- MgHfO3 (magnesium hafnate) (R3m): vdW-DF-cx (remark: doubtful: it includes the strain energy of another functional's geometry) heat of formation -3.01 eV/atom
- O8Sn3Zr (P2): DFT-PBE calculated min. direct gap 1.858 eV
- Be12Pt (I4/mmm), +1.5% uniaxial deformation along [001]: DFT (r2SCAN) volume 8.5 A^3/atom
- LuIn3 (Pm-3m): rev-vdW-DF2 D(E) averaged from about 0.2 eV below to about 0.2 eV above E_F 0.412 states/eV per atom
- LiMgPt4 (P-6), biaxial ε_∥ = +2.4%, (0001) plane: PW91 volume 15.7 A^3/atom
- AuH4K3O4 (Imm2): SevenNet-l3i5 (machine-learned potential) heat of formation -1.04 eV/atom
- Al3As2InP2 (Pmm2): PET-OMAD-S (machine-learned potential) volume 22.8 A^3/atom
- As2BGa (R3m): HSE06@PBE calculated bandgap energy 0.89 eV
- MnZnOTe (P3m1): CHGNet 0.3.0 (machine-learned potential) (remark: doubtful: it relaxed to a cell whose proportions differ from the given one's by over 8%) volume 20.6 A^3/atom
- NaKHgTe2 (P-4m2): PBE0 calculated bandgap energy 1.16 eV
- AlBiInO6Sc (R3): DFT-PBE directional harmonic mean hole mass ⟨1/m_h*⟩⁻¹ 2.540 m0
- S6Se2Sn3Ti (Cm), biaxial ε_∥ = -2.4%, (001) plane: PET-MAD-S 1.6+D3(BJ) (machine-learned potential) volume 22.3 A^3/atom
- O6RuSnSr2 (C2/m), +0.5% uniaxial deformation along [100]: DFT-PBEsol calculated bandgap energy 0.00 eV
- In2Te3 (diindium tritelluride), isolated sheet: DFT-PBEsol work function 5.35 eV
- Cd8SSe4Te3 (P3m1): PET-OMAD-S (machine-learned potential) (remark: without LO-TO splitting) highest phonon wavenumber at q = 0 (without LO–TO splitting) 270 cm^-1
- CsCl-type CoSi (Pm-3m): DFT (LDA) net magnetic moment μ 0.14 μB/atom
- TaIrO4 (Cmmm): DFT-PBEsol D(E) averaged from about 0.2 eV below to about 0.2 eV above E_F 0.259 states/eV per atom
- MnO2 (P42nm), +3% biaxial strain in the (001) plane, other dimensions held: PET-OMat-S (machine-learned potential) strain energy per atom 19.26 meV per atom, avg. in-plane stress (+ = tension) 9.520 GPa
- SnSSe, sheet: hybrid DFT (HSE06) (remark: doubtful) VBM depth below vacuum 6.29 eV
- K3NaO6Se2 (P-3): SevenNet-0 (machine-learned potential) volume 18.3 A^3/atom
- ordered GaSe0.5S0.5 (P-6m2): SevenNet-l3i5+D3(BJ) (machine-learned potential) volume 22.9 A^3/atom
- ordered Sc0.75In0.25N (P4/mmm): RPBE calculated min. direct gap 0.416 eV
- CdCoO2 (R3m): DFT-PBE (remark: not the ground state) ρ 5.927 g/cc, average nearest-neighbor distance 2.018 angstrom, unit-cell parameter a 3.392 angstrom, c-axis lattice parameter 17.15 angstrom, average of the 4 shortest interatomic distances from the Co site 2.008 angstrom
- AlAsInSb (Pmm2): GW (G0W0 from PBE) calculated bandgap energy 0.62 eV